Calculated properties

wurtzite gallium(III) nitride in P6_3mc, substitutional In on the Ga site next to a H interstitial (In_{Ga}–H_{i}), net spin 1 μB at charge 0 and 0 μB at charge -1, in a metastable form at charge 0 | HISS (remark: one charge is never the lowest (negative U); the pair isn't bound at some charges; such barriers missed their lab check, and real ones can be far lower) | classical capture barrier from the configuration-coordinate curves (electron capture at charge 0) 0.08 eV | Marcus capture barrier (electron capture at charge 0) 0.14 eV | classical capture barrier from the configuration-coordinate curves (hole capture at charge -1) 1.07 eV | Marcus capture barrier (hole capture at charge -1) 0.39 eV
monoclinic hafnia in P2_1/c, substitutional Nb on the Hf site next to a H interstitial (Nb_{Hf}–H_{i}), net spin 0 μB at charge +2 and 1 μB at charge +1, in a metastable form at charge +1 | HSE06 (remark: the pair isn't bound at some charges; the host also self-traps holes; such barriers missed their lab check, and real ones can be far lower) | classical capture barrier from the configuration-coordinate curves (hole capture at charge +1) 2.13 eV | Marcus capture barrier (hole capture at charge +1) 1.92 eV